DFT results

formula; symmetry; system; functional; result
LiNbO3; Pm; Re substituting for Nb, 1 in 6; r²SCAN; "lattice parameter a 3.903 Å; cell length b 3.908 Å; c-axis lattice parameter 4.069 Å; avg. dopant–NN distance (5 neighbors) 1.923 Å; volume change per atom -0.872 %"
Li4Pt3Si; R32; Sn substituting for Si, 1 in 4; r²SCAN; "lattice parameter a 7.001 Å; c-axis lattice parameter 16.45 Å; avg. dopant–NN distance (10 neighbors) 2.707 Å; volume change per atom 3.127 %"
ordered ZrS0.5Se1.5; -; Cl incorporated on the Se sublattice (site 3 of 3) in a sheet, 1 out of 18; r²SCAN; "lattice parameter a 3.766 Å; cell length b 6.524 Å; thickness between the outermost atoms 3.227 Å; avg. dopant–NN distance (3 neighbors) 2.737 Å; change in the in-plane area per atom -0.713 %"
Tl2SnFCl5; I4mm; -; PBEsol; "lattice parameter a 6.994 Å; c-axis lattice parameter 9.465 Å; ρ 5.192 g/cm³; average nearest-neighbor distance 2.544 Å; average distance between Tl and its 12 nearest neighbours 3.450 Å"
V8W; I4/mmm; -; r²SCAN; "lattice parameter a 9.015 Å; c-axis lattice parameter 3.000 Å"
Bi2Al4O9; Pbam; H incorporated on the O sublattice (site 3 of 4), 1 out of 18; r²SCAN; "lattice parameter a 7.659 Å; cell length b 8.117 Å; c-axis lattice parameter 5.716 Å; avg. dopant–NN distance (3 neighbors) 1.944 Å; volume change per atom -0.776 %"
ScTaN2; P6_3/mmc; vanadium incorporated on the Sc sublattice, 1 out of 8; PBEsol; "lattice parameter a 3.036 Å; c-axis lattice parameter 10.50 Å; avg. dopant–NN distance (6 neighbors) 2.151 Å; volume change per atom -0.960 %"
ordered Zr0.6Ti0.4N; I4/mmm; -; r²SCAN; "lattice parameter a 3.164 Å; c-axis lattice parameter 22.32 Å; ρ 6.531 g/cm³; average nearest-neighbor distance 2.191 Å; minimum distance between any two atoms 2.174 Å"
ordered Mg0.625Zn0.375O; R-3m; Cd incorporated on the Zn sublattice (site 1 of 2), doped with 11.1% cadmium; HSE06; "lattice parameter a 3.005 Å; c-axis lattice parameter 58.99 Å; avg. dopant–NN distance (6 neighbors) 2.254 Å; volume change per atom 1.544 %"
CdZn5S4Se2; Pm; Br incorporated on the Se sublattice (site 1 of 2), 1 out of 4; r²SCAN; "lattice parameter a 6.891 Å; cell length b 3.948 Å; c-axis lattice parameter 9.768 Å; avg. dopant–NN distance (4 neighbors) 2.702 Å; volume change per atom 2.997 %"
alpha-PbO2; Pbcn; Y substituting for Pb, 1 in 8; PBEsol; "lattice parameter a 5.150 Å; cell length b 5.852 Å; c-axis lattice parameter 5.481 Å; avg. dopant–NN distance (6 neighbors) 2.258 Å; volume change per atom 0.296 %"
ordered LaIr2Ge1.5Si0.5; C222; -; r²SCAN; "lattice parameter a 6.035 Å; cell length b 6.041 Å; c-axis lattice parameter 10.13 Å"
K2NaCdF6; I4/m; -; r²SCAN; "lattice parameter a 5.984 Å; c-axis lattice parameter 8.731 Å; ρ 3.480 g/cm³; average nearest-neighbor distance 2.254 Å; minimum distance between any two atoms 2.116 Å"
ZnSnPAs; I2_12_12_1; Ge incorporated on the As sublattice, 1 out of 8; r²SCAN; "lattice parameter a 5.725 Å; cell length b 5.735 Å; c-axis lattice parameter 11.65 Å; avg. dopant–NN distance (4 neighbors) 2.536 Å; volume change per atom -0.041 %"
Mg3Cd3S2Se4; P3m1; Al incorporated on the Cd sublattice (next to 3 S and 1 Se), 1 out of 12; r²SCAN; "lattice parameter a 4.220 Å; c-axis lattice parameter 20.45 Å; avg. dopant–NN distance (4 neighbors) 2.346 Å; volume change per atom -0.346 %"
ordered AlAs0.75Sb0.25; I2_12_12_1; S incorporated on the Sb sublattice, 1 out of 4; r²SCAN; "lattice parameter a 5.769 Å; cell length b 5.787 Å; c-axis lattice parameter 22.84 Å; avg. dopant–NN distance (4 neighbors) 2.469 Å; volume change per atom -2.340 %"
Ba2CuO3; Immm; Be substituting for Cu, 1 in 5; r²SCAN; "lattice parameter a 3.743 Å; cell length b 4.336 Å; c-axis lattice parameter 12.71 Å; avg. dopant–NN distance (4 neighbors) 1.958 Å; volume change per atom 1.026 %"
MoNi7; Fm-3m; -; r²SCAN; lattice parameter a 7.078 Å
ordered Mg0.8Zn0.2Cu; P4/mmm; -; r²SCAN; "lattice parameter a 3.090 Å; c-axis lattice parameter 15.28 Å; ρ 5.469 g/cm³; average nearest-neighbor distance 2.646 Å; minimum distance between any two atoms 2.547 Å"
rhombohedral Al4C3; R-3m; Bi incorporated on the Al sublattice (site 1 of 2), 1 out of 28; r²SCAN; "lattice parameter a 3.379 Å; c-axis lattice parameter 25.01 Å; avg. dopant–NN distance (4 neighbors) 2.308 Å; volume change per atom 3.038 %"
BaMgCuSe3; Cmcm; I incorporated on the Se sublattice (4-fold site), 1 out of 18; r²SCAN; "lattice parameter a 4.114 Å; cell length b 13.88 Å; c-axis lattice parameter 10.41 Å; avg. dopant–NN distance (4 neighbors) 2.855 Å; volume change per atom 2.302 %"
La2Au3AgAl4; C222; Pb substituting for Al (site 2 of 3), 1 in 12; r²SCAN; "lattice parameter a 6.343 Å; cell length b 6.332 Å; c-axis lattice parameter 10.61 Å; avg. dopant–NN distance (4 neighbors) 2.811 Å; volume change per atom 2.017 %"
SnTe3; P4/nmm; -; PBEsol; "lattice parameter a 4.383 Å; c-axis lattice parameter 12.93 Å; ρ 6.704 g/cm³; average nearest-neighbor distance 3.069 Å; minimum distance between any two atoms 3.039 Å"
Ca2NiZn7; C222; Au incorporated on the Zn sublattice (site 2 of 5), 1 out of 21; r²SCAN; "lattice parameter a 5.741 Å; cell length b 5.791 Å; c-axis lattice parameter 10.80 Å; avg. dopant–NN distance (4 neighbors) 2.596 Å; volume change per atom 0.621 %"
Ag6GaSn; P4/mmm; Cd substituting for Ag (next to 8 Ag and 4 Ga), 1 in 24; r²SCAN; "lattice parameter a 4.187 Å; c-axis lattice parameter 8.215 Å; avg. dopant–NN distance (12 neighbors) 2.931 Å; volume change per atom 0.638 %"
Ag2PbBr4; C2/m; -; r²SCAN; "lattice parameter a 12.67 Å; cell length b 4.539 Å; c-axis lattice parameter 7.885 Å"
antiperovskite Sc3InN; -; Ge incorporated on the In sublattice, 1 out of 7; r²SCAN; "lattice parameter a 4.439 Å; avg. dopant–NN distance (12 neighbors) 3.108 Å; volume change per atom -1.067 %"
ordered In0.25Ga0.75Se0.75S0.25; -; two-dimensional crystal; r²SCAN; "lattice parameter a 3.784 Å; cell length b 6.565 Å; thickness between the outermost atoms 5.076 Å"
Cs3RbBr4; Cmmm; Se substituting for Br (next to 5 Cs and 1 Rb), 1 in 16; HSE06; "lattice parameter a 10.35 Å; cell length b 14.54 Å; c-axis lattice parameter 5.106 Å; avg. dopant–NN distance (6 neighbors) 3.664 Å; volume change per atom 0.319 %"
ScCuIn; P-62m; -; r²SCAN; "lattice parameter a 7.364 Å; c-axis lattice parameter 3.526 Å; ρ 6.717 g/cm³; average nearest-neighbor distance 2.736 Å; minimum distance between any two atoms 2.651 Å"
CaHgO2; P6_3/mmc; -; r²SCAN; "lattice parameter a 3.575 Å; c-axis lattice parameter 12.46 Å"
LiNbCl6; R-3; -; r²SCAN; "lattice parameter a 6.232 Å; c-axis lattice parameter 16.96 Å"